{"formula": "titanium disulfide", "case": "isolated sheet, on the lattice of SnS2", "xc": "PW91", "remark": "doubtful", "hole mass (harmonic mean over directions) [m_e]": 0.189}
{"formula": "InGa7Se7S", "sg": "#156", "case": "+0.75% shear strain between [1-100] and [0001]", "xc": "r²SCAN+D3(BJ)", "hole mass (harmonic mean over directions) [m_e]": 0.353, "energy relative to the unstrained cell [meV/atom]": 0.034, "shear stress [GPa]": 0.069}
{"formula": "MgGeO2", "sg": "#129", "xc": "rev-vdW-DF2", "remark": "doubtful", "hole mass (harmonic mean over directions) [m_e]": 1.366}
{"formula": "GaAl2As2P", "sg": "Cm", "case": "+1.2% uniaxial strain along [100]", "xc": "PBE", "hole mass (harmonic mean over directions) [m_e]": 0.214, "energy relative to the unstrained cell [meV/atom]": 1.261, "uniaxial stress, positive in tension [GPa]": 1.486}
{"formula": "phosphorus pentaselenide", "sg": "#43", "case": "-1.2% biaxial strain in the (100) plane", "xc": "PBE+rVV10L", "hole mass (harmonic mean over directions) [m_e]": 0.798}
{"formula": "ScIn2GaO6", "sg": "#146", "xc": "PBEsol", "remark": "doubtful", "hole mass (harmonic mean over directions) [m_e]": 1.647}
{"formula": "magnesium zirconate", "sg": "#8", "case": "-2.4% biaxial strain in the (001) plane", "xc": "PBE", "remark": "doubtful", "hole mass (harmonic mean over directions) [m_e]": 2.045}
{"formula": "ZnCd2Se2Te", "sg": "P3m1", "xc": "LDA", "remark": "doubtful: the gap is so narrow that the bands may be inverted", "hole mass (harmonic mean over directions) [m_e]": 0.085}
{"formula": "ferroelectric orthorhombic zirconia", "xc": "LDA", "hole mass (harmonic mean over directions) [m_e]": 1.913}
{"formula": "WMoO4", "sg": "Cm", "case": "at 2 GPa", "xc": "PBE+D3(BJ)", "hole mass (harmonic mean over directions) [m_e]": 0.449}
{"formula": "AlB3N2As2", "sg": "#25", "xc": "r2SCAN", "remark": "doubtful", "hole mass (harmonic mean over directions) [m_e]": 0.317}
{"formula": "LiC", "sg": "#71", "case": "-1% biaxial strain in the (001) plane", "xc": "PBE", "remark": "doubtful", "hole mass (harmonic mean over directions) [m_e]": 1.783}
{"formula": "HfGe4SiN8", "sg": "#12", "case": "-1.5% uniaxial strain along [001]", "xc": "PBEsol", "hole mass (harmonic mean over directions) [m_e]": 0.467, "energy relative to the unstrained cell [meV/atom]": 3.141, "uniaxial stress, positive in tension [GPa]": -6.080}
{"formula": "ordered Ga1.5Al0.5O3", "sg": "#8", "case": "+3% biaxial strain in the (001) plane, other dimensions held", "xc": "PBE", "remark": "doubtful", "hole mass (harmonic mean over directions) [m_e]": 0.895}
{"formula": "Ag2ZnHgAs2S6", "sg": "#1", "case": "on the lattice of Ag2CdHgAs2S6", "xc": "PBEsol", "remark": "doubtful", "hole mass (harmonic mean over directions) [m_e]": 0.698}
{"formula": "yttrium tantalate", "sg": "#115", "xc": "WC", "hole mass (harmonic mean over directions) [m_e]": 1.285}